Relaxed structures from a DFT study of these cases:
- an O vacancy with added H near the interface of amorphous ZrO2 on amorphous SiO2
- an O vacancy near the interface of amorphous ZrO2 on amorphous SiO2

They can include metastable forms and reference structures, such as a clean host or a free molecule. Learned potentials proposed many of the starting structures, and made any amorphous part.

A periodic cell (HO149Si35Zr40, net moment 1 μB), relaxed in r2SCAN:
225
Lattice="11 0 0 0 11 0 0 0 24.5741" pbc="T T T"
O 7.04 3.658 0.107
Zr 8.056 7.359 0.098
Si 8.021 2.341 0.188
Zr 3.252 10.729 0.26
O 0.737 8.618 0.466
O 1.204 3.265 0.562
O 7.063 1.206 0.912
Zr 4.332 7.568 0.935
O 9.339 2.782 1.062
Zr 10.626 4.67 1.148
O 1.537 0.249 1.318
O 8.74 5.741 1.301
O 6.253 8.005 1.278
Zr 10.761 10.242 1.265
O 9.028 8.668 1.467
Zr 7.295 10.069 1.541
O 3.939 0.837 1.892
O 3.358 9.222 1.944
O 9.101 0.147 2.043
Zr 2.231 2.134 2.109
O 0.582 5.959 2.363
O 4.167 3.299 2.45
O 3.415 6.675 2.513
Zr 5.676 1.919 2.677
O 7.409 2.946 2.938
O 5.836 10.793 2.94
Zr 7.814 4.941 2.973
O 0.23 9.117 3.015
O 0.285 1.692 3.063
Zr 9.322 1.93 3.158
O 9.801 4.178 3.22
Zr 1.687 7.664 3.313
O 7.62 9.24 3.42
O 1.775 3.683 3.451
O 5.869 5.422 3.472
Zr 3.833 4.953 3.648
Zr 9.393 8.312 3.601
Zr 3.692 10.46 3.565
O 2.619 1.096 4.015
O 8.248 6.629 4.057
Zr 0.325 5.077 4.422
O 8.283 0.635 4.465
O 10.932 7.15 4.631
O 2.738 8.815 4.589
O 5.479 1.71 4.666
O 2.196 6.035 4.687
Zr 6.698 10.232 4.929
Zr 1.175 2.102 5.087
O 10.01 2.458 5.274
O 7.519 4.403 5.32
O 4.695 10.262 5.271
O 3.899 3.909 5.401
Zr 6.566 6.305 5.421
O 6.178 8.281 5.448
O 9.308 9.015 5.557
O 0.328 0.247 5.673
O 4.541 6.326 5.683
O 1.269 3.97 5.918
O 10.11 5.32 6.141
Zr 9.286 0.42 6.212
Zr 4.199 8.419 6.261
Zr 4.524 2.211 6.371
Zr 8.876 3.712 6.556
Zr 9.9 7.311 6.63
O 2.473 1.675 6.728
Zr 2.812 5.246 6.71
O 7.386 10.67 6.817
O 7.888 6.652 7.002
Zr 1.054 10.168 7.183
O 8.446 1.876 7.298
O 0.643 8.176 7.329
O 2.982 9.842 7.276
O 4.953 0.618 7.605
O 3.204 7.083 7.646
O 6.015 2.903 7.669
O 10.052 10.466 7.907
O 5.15 8.788 8.021
O 3.464 3.75 8.052
O 1.272 5.545 8.145
O 0.106 2.931 8.246
Zr 6.843 0.972 8.36
O 8.851 4.289 8.541
O 5.63 5.758 8.528
Zr 1.935 2.278 8.684
O 9.807 6.763 8.8
O 1.344 0.275 8.878
Zr 7.726 6.045 9.015
Zr 3.959 10.502 9.04
Zr 1.685 7.395 9.126
Zr 10.822 4.624 9.278
Zr 5.19 3.89 9.354
Zr 4.842 7.462 9.463
O 3.566 1.511 9.694
O 3.128 8.752 9.724
O 6.035 10.509 9.711
O 8.493 1.043 9.791
O 6.95 7.675 9.913
Zr 10.288 10.72 9.898
O 0.356 8.835 9.991
O 6.075 2.188 10.233
O 3.296 6.236 10.213
O 6.977 4.556 10.305
O 1.431 3.603 10.474
Zr 8.072 2.86 10.724
O 0.725 6.202 10.684
Zr 10.021 7.488 10.828
O 9.014 9.316 10.806
O 9.864 3.82 11.037
Zr 7.006 9.456 11.111
O 10.966 1.046 11.157
O 4.075 3.837 11.152
O 5.086 8.401 11.434
O 3.932 10.729 11.507
Zr 4.266 1.802 11.648
Zr 2.538 5.135 11.669
H 8.354 6.731 11.895
Zr 0.258 2.727 12.089
Si 4.162 9.375 12.354
O 7.263 10.941 12.365
O 2.414 2.045 12.548
O 8.046 2.412 12.63
O 10.307 7.176 12.906
O 2.826 8.727 13.016
O 5.544 1.756 13.145
O 7.33 8.3 13.147
Si 7.083 1.26 13.268
O 1.009 4.429 13.3
O 3.458 5.978 13.252
Si 8.519 7.137 13.41
O 5.143 9.7 13.637
O 0.325 1.892 13.934
Si 1.871 1.489 14.005
O 7.866 5.782 14.06
O 2.078 10.918 14.108
Si 6.206 8.68 14.312
Si 2.197 9.359 14.381
Si 10.748 7.516 14.484
O 9.711 4.128 14.625
Si 4.356 6.067 14.582
O 5.46 7.282 14.603
O 0.733 8.755 14.633
O 7.503 0.954 14.795
Si 0.277 4.599 14.772
O 5.045 4.603 14.767
O 9.203 7.824 14.824
O 2.777 2.216 15.104
O 0.39 6.194 15.113
Si 8.38 4.812 15.266
O 7.022 9.435 15.483
O 3.129 9.14 15.676
O 7.218 3.815 15.825
Si 7.709 10.856 15.941
O 3.561 6.316 15.993
O 0.779 3.887 16.135
Si 5.611 3.865 16.1
O 4.993 2.386 16.391
O 9.273 10.871 16.404
Si 3.443 1.947 16.548
O 8.878 5.653 16.557
O 3.158 0.427 16.972
O 0.369 1.384 17.049
Si 3.375 9.848 17.11
O 6.937 0.268 17.297
Si 0.977 2.877 17.381
O 5.083 4.718 17.396
Si 4.3 6.149 17.432
Si 10.057 0.603 17.627
O 2.582 2.813 17.618
O 4.878 9.718 17.607
O 5.501 7.198 17.692
Si 8.964 5.72 18.156
O 2.464 9.075 18.193
Si 6.172 10.304 18.322
O 9.202 1.738 18.43
O 3.21 6.484 18.587
O 10.315 6.472 18.621
O 0.256 3.347 18.761
O 8.806 4.257 18.796
O 7.777 6.542 18.798
O 7.025 9.003 18.771
O 10.398 10.501 18.767
Si 6.518 7.475 18.913
Si 9.732 3.038 19.25
Si 2.657 7.869 19.265
O 5.886 0.16 19.654
O 1.244 7.58 19.916
Si 10.706 7.177 20.022
Si 9.867 10.142 20.262
O 5.888 7.122 20.36
O 9.871 8.529 20.371
O 3.646 8.381 20.459
O 8.378 10.701 20.565
Si 6.958 0.428 20.832
O 9.609 2.854 20.865
O 7.156 2.016 20.971
O 10.488 6.117 21.24
O 10.863 10.857 21.333
Si 4.699 7.535 21.366
Si 8.289 2.804 21.812
O 3.907 6.246 21.941
O 7.73 4.27 22.2
O 6.291 10.892 22.195
O 5.379 8.437 22.548
O 1.043 7.493 22.718
Si 0.383 0.294 22.793
O 0.948 1.833 22.799
Si 10.684 6.552 22.795
O 5.162 4.181 22.933
O 2.563 4.069 22.97
Si 3.835 5.103 23.106
O 1.681 10.248 23.129
O 8.509 2.02 23.231
O 9.43 7.423 23.284
Si 6.105 9.713 23.251
Si 6.657 4.59 23.384
Si 1.935 2.766 23.715
Si 1.581 8.636 23.688
O 6.739 6.128 23.795
O 10.844 5.343 23.865
O 7.498 9.354 24.007
O 10.374 10.979 23.988
O 3.156 8.59 24.068
O 3.062 1.754 24.305
O 3.87 5.88 24.519
O 5.223 10.242 24.518

A periodic cell (HO149Si35Zr40, charge +1), relaxed in r2SCAN:
225
Lattice="11 0 0 0 11 0 0 0 24.5741" pbc="T T T"
O 7.054 3.55 0.202
Zr 8.133 7.292 0.182
Si 8.081 2.257 0.256
Zr 3.284 10.613 0.28
O 1.304 3.188 0.564
O 0.872 8.521 0.562
O 7.101 1.095 0.908
Zr 4.447 7.464 0.897
O 9.412 2.692 1.093
Zr 10.674 4.57 1.125
O 8.821 5.629 1.288
O 6.348 7.99 1.344
Zr 10.782 10.143 1.31
O 1.581 0.179 1.388
O 9.101 8.637 1.467
Zr 7.381 9.966 1.557
O 3.967 0.746 1.927
O 3.423 9.128 1.938
O 9.164 0.133 2.07
Zr 2.289 2.068 2.099
O 0.679 5.896 2.276
O 4.245 3.212 2.389
O 3.524 6.571 2.445
Zr 5.754 1.823 2.536
O 7.483 2.83 2.922
O 5.896 10.672 2.909
Zr 7.9 4.841 3.01
O 0.367 1.645 3.133
O 0.299 9.114 3.07
Zr 9.374 1.875 3.217
O 9.893 4.083 3.181
Zr 1.779 7.638 3.204
O 1.871 3.623 3.416
O 5.92 5.349 3.473
O 7.779 9.247 3.482
Zr 3.92 4.852 3.598
Zr 3.757 10.382 3.557
Zr 9.52 8.265 3.84
O 8.27 6.612 3.942
O 2.817 1.124 4.222
Zr 0.435 5.069 4.279
O 8.402 0.584 4.546
O 5.638 1.599 4.533
O 2.868 8.725 4.546
O 2.367 5.968 4.611
O 0.204 7.119 4.575
Zr 6.784 10.222 4.907
Zr 1.119 2.112 5.07
O 7.605 4.396 5.242
O 4.757 10.253 5.269
O 9.951 2.492 5.409
O 3.885 3.821 5.417
Zr 6.676 6.254 5.37
O 6.274 8.275 5.517
O 0.206 0.26 5.606
O 10.056 5.272 5.723
O 4.672 6.267 5.804
O 9.345 8.595 5.768
O 1.264 3.965 5.889
Zr 4.327 1.907 5.971
Zr 4.285 8.382 6.263
Zr 9.248 0.728 6.37
Zr 2.781 5.279 6.601
O 2.283 1.611 6.777
Zr 8.902 4 6.781
Zr 10.202 6.955 6.839
O 7.393 10.834 6.803
O 7.934 6.252 7.091
Zr 1.069 10.26 7.084
O 2.961 9.792 7.183
O 0.713 8.318 7.419
O 4.776 0.574 7.456
O 5.623 2.861 7.452
O 8.391 2.073 7.68
O 3.289 7.031 7.712
O 0.997 5.806 7.88
O 10.133 10.598 7.911
O 5.134 8.839 8.053
Zr 6.58 1.071 8.227
O 3.129 3.933 8.166
O 10.936 3.016 8.253
Zr 1.786 2.363 8.668
O 1.509 0.247 8.938
O 8.521 4.273 9.004
O 9.761 6.901 9.001
Zr 3.75 10.591 8.956
O 5.742 5.607 9.097
Zr 7.766 6.207 9.116
Zr 1.697 7.44 9.094
Zr 4.931 3.746 9.163
Zr 10.668 4.79 9.247
Zr 4.81 7.54 9.515
O 3.661 1.757 9.637
O 8.216 0.372 9.719
O 6.92 7.909 9.738
O 3.139 8.801 9.747
O 5.704 10.848 9.704
O 6.456 2.549 9.932
Zr 10.335 10.559 9.853
O 0.473 8.839 10.131
O 3.251 6.295 10.229
Zr 8.501 2.445 10.275
O 1.383 3.566 10.494
O 0.735 6.178 10.622
O 10.476 1.343 10.725
Zr 7.117 9.765 10.651
O 9.114 9.246 10.884
O 9.788 3.865 11.095
Zr 10.184 7.547 11.121
O 4.069 3.866 11.169
O 8.548 6.179 11.197
O 5.172 8.596 11.412
H 8.82 5.295 11.519
O 3.693 10.823 11.498
Zr 2.449 5.132 11.565
Zr 4.099 1.861 11.672
Zr 0.152 2.74 12.05
O 8.159 2.108 12.254
Si 4.144 9.508 12.288
O 7.219 10.664 12.366
O 2.269 2.001 12.569
O 5.622 1.717 12.902
Si 7.132 1.129 13.03
O 10.812 7.595 12.977
O 2.95 8.763 13.112
O 3.151 5.933 13.247
O 0.688 4.396 13.254
O 7.432 8.068 13.339
O 5.136 9.872 13.599
O 0.127 1.722 13.804
Si 1.685 1.402 14.008
Si 6.029 8.627 14.012
O 1.937 10.842 14.153
O 5.177 7.323 14.328
O 9.31 4.406 14.47
Si 4.107 6.089 14.51
Si 2.425 9.372 14.535
O 7.492 0.826 14.609
Si 0.005 7.618 14.561
Si 10.944 4.624 14.691
O 4.868 4.67 14.741
Si 8.154 7.862 14.802
O 2.561 2.162 15.107
O 9.626 8.301 15.139
O 1.186 8.536 15.083
O 0.174 6.152 15.163
O 7.742 6.405 15.299
O 7.128 9.167 15.379
Si 8.26 4.88 15.618
O 3.472 9.417 15.776
O 7.004 3.903 15.905
O 3.366 6.432 15.918
Si 7.583 10.847 15.855
O 0.399 3.734 15.951
Si 5.392 3.972 16.116
O 4.747 2.514 16.41
Si 3.208 2.038 16.582
O 9.024 10.899 16.561
O 9.144 4.987 16.945
O 6.478 0.14 16.96
O 0.146 1.395 17.113
O 3.006 0.553 17.152
Si 0.683 2.936 17.322
Si 3.305 9.985 17.296
O 4.892 4.875 17.374
Si 4.101 6.295 17.363
O 2.293 2.974 17.538
O 5.265 7.41 17.543
Si 9.863 0.64 17.758
O 2.273 9.09 18.158
O 4.612 9.88 18.196
O 7.525 6.496 18.32
Si 6.104 10.381 18.342
Si 8.838 5.607 18.395
O 9.004 1.797 18.541
O 3.04 6.548 18.544
O 7.001 9.049 18.601
O 10.987 3.477 18.688
Si 6.391 7.539 18.706
O 10.078 6.542 18.778
O 10.258 10.527 18.853
Si 2.527 7.92 19.273
Si 9.582 3.066 19.406
O 8.587 4.338 19.353
O 6.196 0.391 19.561
O 1.124 7.641 19.942
Si 10.611 7.207 20.139
O 5.844 7.172 20.177
Si 9.872 10.149 20.39
O 3.556 8.336 20.469
O 9.777 8.544 20.516
O 8.448 10.766 20.794
Si 7.027 0.504 20.929
O 9.691 2.738 20.995
O 7.178 2.086 21.156
O 10.48 6.083 21.294
Si 4.693 7.494 21.285
O 10.997 10.79 21.359
O 3.999 6.144 21.851
Si 8.383 2.794 21.964
O 6.217 10.831 22.141
O 7.901 4.274 22.403
O 5.423 8.357 22.465
Si 0.472 0.209 22.841
O 1.039 1.742 22.831
O 1.092 7.401 22.768
O 2.672 3.96 22.938
O 5.273 4.124 22.925
Si 10.733 6.462 22.851
Si 3.924 5.026 23.051
Si 6.127 9.634 23.21
O 1.753 10.147 23.191
O 8.59 1.929 23.322
O 9.502 7.339 23.372
Si 6.72 4.543 23.503
Si 2.04 2.681 23.721
Si 1.654 8.524 23.745
O 10.913 5.202 23.836
O 6.723 6.072 23.962
O 7.516 9.271 23.968
O 10.446 10.872 24.011
O 3.237 8.477 24.067
O 3.142 1.66 24.34
O 3.915 5.816 24.452
O 5.233 10.15 24.476

A periodic cell (HO149Si35Zr40, charge +3), relaxed in r2SCAN:
225
Lattice="11 0 0 0 11 0 0 0 24.5741" pbc="T T T"
Zr 8.05 7.375 0.023
O 7.048 3.695 0.133
Si 8.003 2.364 0.192
Zr 3.256 10.769 0.22
O 0.742 8.671 0.431
O 1.22 3.275 0.558
Zr 4.351 7.598 0.884
O 7.045 1.244 0.956
O 9.334 2.796 1.059
Zr 10.648 4.675 1.109
O 6.273 8.004 1.249
Zr 10.775 10.31 1.201
O 1.566 0.289 1.294
O 8.756 5.824 1.351
O 9.034 8.725 1.37
Zr 7.26 10.073 1.476
O 3.954 0.853 1.882
O 9.094 0.15 2.03
O 3.292 9.198 1.973
Zr 2.254 2.15 2.085
O 0.643 5.957 2.308
O 4.207 3.331 2.461
O 3.479 6.67 2.493
Zr 5.702 1.937 2.659
O 0.251 9.159 2.941
O 5.82 10.787 2.936
O 7.416 3.021 2.975
Zr 7.878 5 3.001
O 0.289 1.692 3.057
Zr 9.313 1.934 3.113
O 9.826 4.196 3.217
Zr 1.745 7.724 3.209
O 7.588 9.203 3.34
Zr 9.396 8.348 3.392
O 1.797 3.674 3.462
Zr 3.697 10.466 3.547
Zr 3.876 4.982 3.644
O 5.93 5.478 3.568
O 2.632 1.101 4.016
O 8.341 6.666 4.198
Zr 0.393 5.094 4.338
O 8.243 0.659 4.429
O 10.967 7.203 4.492
O 2.724 8.807 4.606
O 5.49 1.697 4.656
O 2.229 6.041 4.66
Zr 6.7 10.208 4.869
Zr 1.173 2.082 5.058
O 10.02 2.402 5.26
O 4.685 10.252 5.283
O 3.921 3.917 5.428
O 9.327 9.145 5.36
O 7.539 4.436 5.486
Zr 6.546 6.298 5.463
O 6.183 8.275 5.474
O 0.349 0.227 5.745
O 4.531 6.339 5.727
O 1.263 3.958 5.926
O 10.161 5.352 6.026
Zr 9.267 0.436 6.152
Zr 9.815 7.363 6.238
Zr 4.178 8.421 6.244
Zr 4.523 2.174 6.321
Zr 8.998 3.716 6.55
O 2.488 1.681 6.726
Zr 2.774 5.215 6.679
O 7.368 10.695 6.769
O 7.996 6.775 7.061
Zr 0.917 10.071 7.235
O 8.459 1.9 7.314
O 2.866 9.761 7.408
O 3.047 7.101 7.543
O 0.268 8.043 7.528
O 4.948 0.572 7.622
O 5.967 2.868 7.678
O 9.928 10.421 7.906
O 3.425 3.772 8.092
O 5.126 8.697 8.059
Zr 6.853 0.963 8.308
O 0.07 2.939 8.299
O 1.233 5.536 8.284
O 8.942 4.456 8.484
O 5.653 5.773 8.454
Zr 1.927 2.25 8.629
O 1.143 0.308 8.836
H 10.137 7.358 8.76
Zr 7.633 6.008 8.937
Zr 1.825 7.35 9.147
Zr 4.019 10.455 9.054
Zr 5.153 3.869 9.324
Zr 10.852 4.564 9.391
O 9.724 6.778 9.455
Zr 4.918 7.446 9.58
O 3.479 1.433 9.681
O 6.131 10.435 9.682
O 8.477 1.048 9.821
O 3.241 8.675 9.829
Zr 10.226 10.852 9.871
O 7.032 7.557 10.049
O 0.534 8.897 10.105
O 6.031 2.162 10.23
O 3.394 6.144 10.162
O 6.981 4.535 10.257
O 1.391 3.607 10.544
Zr 7.993 2.821 10.804
O 0.887 6.316 10.915
O 9.125 9.313 10.896
O 4.084 3.796 11.142
O 9.778 3.843 11.094
Zr 7.084 9.457 11.108
O 10.916 1.077 11.202
Zr 10.431 7.748 11.169
O 5.217 8.399 11.518
O 3.997 10.69 11.454
Zr 4.21 1.777 11.64
Zr 2.591 5.093 11.723
Zr 0.213 2.748 12.159
Si 4.217 9.377 12.36
O 7.255 10.89 12.414
O 2.385 2.052 12.552
O 7.947 2.388 12.693
O 2.869 8.717 12.975
O 5.464 1.681 13.14
O 9.886 7.212 13.171
Si 6.999 1.211 13.318
O 1.042 4.427 13.31
O 3.519 5.939 13.263
O 7.387 8.23 13.35
O 5.134 9.738 13.681
Si 1.875 1.492 14.025
O 0.322 1.89 13.974
O 2.085 10.914 14.046
Si 8.451 7.273 14.103
Si 2.221 9.363 14.328
O 7.828 5.851 14.442
O 0.726 8.739 14.421
Si 6.131 8.709 14.411
O 9.708 4.128 14.511
Si 4.355 6.03 14.641
O 5.39 7.313 14.675
Si 10.766 7.519 14.681
O 7.391 0.939 14.845
Si 0.286 4.561 14.775
O 5.115 4.604 14.824
O 2.787 2.219 15.108
O 0.453 6.169 15.093
Si 8.444 4.66 15.412
O 9.329 7.874 15.353
O 7.01 9.434 15.552
O 3.068 9.118 15.659
O 7.229 3.733 15.943
O 3.479 6.232 15.998
Si 7.682 10.882 16.013
O 0.752 3.86 16.133
Si 5.607 3.845 16.185
O 4.96 2.376 16.45
O 9.26 10.945 16.386
Si 3.403 1.94 16.581
O 9.187 5.303 16.677
O 3.052 0.417 16.952
O 0.341 1.405 17.105
Si 3.344 9.848 17.095
O 6.965 0.283 17.388
Si 0.942 2.896 17.427
O 5.063 4.734 17.445
Si 4.168 6.102 17.474
O 4.876 9.811 17.5
O 2.55 2.827 17.638
Si 9.998 0.666 17.657
O 5.242 7.272 17.762
Si 8.955 5.699 18.224
O 2.481 9.025 18.166
O 7.605 6.511 18.339
O 9.156 1.846 18.414
Si 6.126 10.31 18.351
O 3.024 6.379 18.589
O 10.204 6.603 18.673
O 0.207 3.423 18.775
Si 6.435 7.448 18.84
O 6.942 8.979 18.772
O 10.271 10.538 18.783
O 8.771 4.364 19.094
Si 9.706 3.081 19.325
Si 2.627 7.828 19.258
O 5.804 0.145 19.685
O 1.206 7.688 19.943
Si 10.676 7.259 20.066
O 5.982 7.036 20.343
Si 9.789 10.187 20.294
O 3.715 8.303 20.375
O 9.819 8.581 20.453
O 8.294 10.715 20.614
Si 6.874 0.453 20.855
O 9.614 2.764 20.92
O 7.104 2.038 20.976
O 10.5 6.144 21.24
Si 4.761 7.486 21.312
O 10.826 10.921 21.311
Si 8.265 2.776 21.824
O 3.95 6.221 21.904
O 7.75 4.257 22.217
O 6.192 10.946 22.229
O 5.391 8.429 22.5
Si 0.387 0.345 22.749
O 1.092 7.48 22.724
O 0.972 1.872 22.772
Si 10.72 6.563 22.788
O 2.566 4.104 22.968
O 5.167 4.162 22.955
Si 3.856 5.111 23.087
O 1.676 10.283 23.089
O 8.45 1.987 23.249
Si 6.077 9.71 23.224
O 9.479 7.447 23.288
Si 6.662 4.586 23.378
Si 1.952 2.793 23.693
Si 1.59 8.673 23.654
O 6.749 6.135 23.757
O 10.845 5.34 23.851
O 10.383 0.055 23.958
O 7.49 9.367 23.956
O 3.164 8.65 24.051
O 3.082 1.784 24.292
O 3.889 5.922 24.487
O 5.235 10.189 24.559

A periodic cell (HO149Si35Zr40, charge +3), relaxed in r2SCAN:
225
Lattice="11 0 0 0 11 0 0 0 24.5741" pbc="T T T"
Zr 8.057 7.392 0.026
O 7.056 3.709 0.141
Si 8.006 2.374 0.195
Zr 3.259 10.778 0.22
O 0.746 8.678 0.441
O 1.222 3.29 0.559
Zr 4.353 7.609 0.888
O 7.046 1.255 0.957
O 9.338 2.811 1.061
Zr 10.655 4.691 1.12
Zr 10.779 10.314 1.22
O 1.576 0.291 1.308
O 8.765 5.828 1.331
O 6.275 8.012 1.253
O 9.036 8.727 1.391
Zr 7.27 10.084 1.486
O 3.963 0.868 1.877
O 9.095 0.165 2.031
O 3.303 9.212 1.972
Zr 2.258 2.164 2.081
O 0.637 5.981 2.33
O 4.205 3.346 2.473
O 3.474 6.685 2.498
Zr 5.704 1.95 2.661
O 5.83 10.802 2.938
O 0.292 1.711 3.039
O 7.419 3.023 2.978
Zr 7.868 5.007 2.969
O 0.246 9.158 2.958
Zr 9.319 1.95 3.111
O 9.821 4.218 3.218
Zr 1.738 7.731 3.221
Zr 9.393 8.336 3.427
O 7.592 9.21 3.355
O 1.782 3.687 3.47
Zr 3.706 10.483 3.537
O 5.931 5.478 3.563
Zr 3.89 5.007 3.653
O 2.645 1.121 4.014
O 8.313 6.653 4.164
O 8.25 0.663 4.426
Zr 0.378 5.113 4.361
O 10.956 7.209 4.524
O 2.726 8.827 4.609
O 5.495 1.708 4.661
O 2.224 6.059 4.678
Zr 6.713 10.216 4.88
Zr 1.181 2.119 5.037
O 10.021 2.436 5.251
O 4.702 10.253 5.266
O 3.906 3.922 5.432
O 9.325 9.123 5.393
O 7.527 4.438 5.491
Zr 6.582 6.301 5.472
O 6.205 8.282 5.499
O 0.336 0.259 5.652
O 4.543 6.343 5.691
O 1.262 3.979 5.944
Zr 9.273 0.457 6.143
O 10.159 5.381 6.062
Zr 4.2 8.426 6.218
Zr 4.524 2.183 6.319
Zr 9.896 7.404 6.338
Zr 8.993 3.734 6.548
O 2.473 1.677 6.723
Zr 2.79 5.231 6.675
O 7.387 10.697 6.783
O 8.042 6.778 7.09
Zr 0.995 10.142 7.13
O 8.452 1.909 7.297
O 2.921 9.787 7.331
O 0.496 8.124 7.385
O 4.957 0.588 7.615
O 3.171 7.077 7.619
O 5.965 2.886 7.668
O 10.004 10.434 7.852
O 5.132 8.774 8.04
O 3.425 3.787 8.09
Zr 6.856 0.987 8.307
O 0.071 2.938 8.325
O 1.202 5.573 8.269
O 5.693 5.78 8.435
O 8.902 4.379 8.502
Zr 1.936 2.298 8.626
O 1.23 0.294 8.816
Zr 7.707 6.032 8.979
Zr 3.965 10.473 9.013
Zr 1.75 7.399 9.075
Zr 5.177 3.9 9.323
Zr 10.821 4.596 9.407
Zr 4.859 7.426 9.457
O 3.497 1.459 9.674
O 9.625 6.529 9.714
O 6.078 10.483 9.737
O 8.52 1.033 9.793
O 3.166 8.691 9.774
Zr 10.327 10.856 9.806
O 7.035 7.673 9.998
O 0.354 8.879 9.997
O 3.414 6.118 10.146
O 6.07 2.178 10.189
O 6.982 4.567 10.284
O 1.413 3.648 10.539
Zr 8.028 2.834 10.749
O 0.965 6.382 10.948
O 9.815 3.814 11.105
Zr 10.398 7.599 11.124
Zr 6.889 9.41 11.126
O 10.993 1.061 11.16
O 4.12 3.783 11.152
O 9.149 9.453 11.212
O 5.098 8.333 11.45
O 3.937 10.661 11.438
Zr 4.228 1.762 11.615
Zr 2.636 5.106 11.707
H 9.008 10.041 11.994
Zr 0.254 2.742 12.141
Si 4.127 9.329 12.318
O 7.448 10.811 12.457
O 2.419 2.041 12.555
O 8 2.355 12.632
O 2.809 8.68 12.986
O 5.539 1.569 13.053
O 9.859 7.174 13.165
Si 7.088 1.167 13.276
O 1.036 4.415 13.309
O 3.531 5.928 13.283
O 7.349 8.159 13.331
O 5.154 9.682 13.564
O 0.334 1.866 13.95
Si 1.888 1.475 14.018
O 2.083 10.895 14.039
Si 8.423 7.214 14.087
Si 2.183 9.346 14.343
O 7.805 5.796 14.442
Si 6.117 8.685 14.389
O 9.703 4.098 14.53
O 0.682 8.743 14.465
Si 4.349 6.012 14.669
O 5.37 7.31 14.713
Si 10.731 7.504 14.676
O 7.433 0.966 14.829
Si 0.28 4.548 14.772
O 5.118 4.59 14.854
O 2.791 2.195 15.113
O 0.433 6.16 15.087
O 9.283 7.843 15.337
Si 8.44 4.629 15.429
O 6.989 9.461 15.498
O 3.068 9.108 15.651
O 7.228 3.708 15.978
O 3.471 6.207 16.026
Si 7.681 10.89 15.992
O 0.759 3.852 16.128
Si 5.606 3.827 16.214
O 9.254 10.923 16.392
O 4.952 2.359 16.469
Si 3.395 1.922 16.592
O 9.182 5.296 16.683
O 3.04 0.398 16.96
O 0.328 1.399 17.095
Si 3.343 9.831 17.093
O 6.951 0.287 17.361
Si 0.934 2.888 17.423
O 5.063 4.717 17.474
Si 4.166 6.084 17.5
O 4.878 9.802 17.488
O 2.54 2.811 17.643
Si 9.991 0.656 17.658
O 5.235 7.262 17.777
Si 8.951 5.692 18.23
O 2.487 9 18.162
O 7.601 6.507 18.343
Si 6.127 10.31 18.334
O 9.146 1.836 18.412
O 3.026 6.36 18.618
O 10.199 6.595 18.682
O 6.949 8.98 18.749
O 0.196 3.414 18.769
Si 6.436 7.451 18.842
O 10.277 10.539 18.791
O 8.762 4.356 19.097
Si 9.697 3.072 19.323
Si 2.628 7.817 19.27
O 5.811 0.145 19.67
O 1.202 7.689 19.946
Si 10.673 7.257 20.072
Si 9.789 10.187 20.301
O 5.992 7.058 20.352
O 3.714 8.306 20.385
O 9.817 8.581 20.455
O 8.292 10.714 20.612
Si 6.873 0.453 20.849
O 9.609 2.758 20.919
O 7.1 2.038 20.976
O 10.502 6.146 21.25
Si 4.766 7.495 21.322
O 10.819 10.92 21.325
Si 8.261 2.777 21.826
O 3.96 6.225 21.907
O 7.749 4.259 22.218
O 6.187 10.944 22.22
O 5.393 8.433 22.514
O 1.095 7.494 22.727
Si 0.384 0.352 22.762
O 0.968 1.881 22.777
Si 10.726 6.574 22.795
O 2.569 4.112 22.968
O 5.171 4.169 22.967
Si 3.86 5.117 23.094
O 1.677 10.293 23.098
Si 6.081 9.719 23.23
O 8.447 1.992 23.253
O 9.486 7.461 23.291
Si 6.668 4.597 23.383
Si 1.949 2.804 23.694
Si 1.592 8.683 23.662
O 6.758 6.146 23.758
O 10.858 5.356 23.862
O 10.388 0.062 23.977
O 7.496 9.383 23.961
O 3.167 8.66 24.054
O 3.078 1.796 24.297
O 3.889 5.931 24.493
O 5.238 10.202 24.561
